DFT results

Q: What does DFT (PBEsol) give for a neutral v_Se center in a sheet of HfVS2Se2 (supercell of 36 atoms)?
A: The thickness d from the bottommost to the topmost atom is 3.391 Å, the average outward movement of the atoms coordinating the defect site is 0.424 Å and the maximum displacement of a host atom from its unrelaxed position is 0.445 Å.